First-principles data

Q: What does G0W0 from r2SCAN (with r2SCAN's spin-orbit coupling added) give for hafnium germanate [I41md, tetragonal]?
A: The calculated direct QP gap (G₀W₀+SOC) is 4.29 eV and the calculated minimum direct gap minus fundamental gap from G0W0 with spin-orbit coupling is 0.00 eV.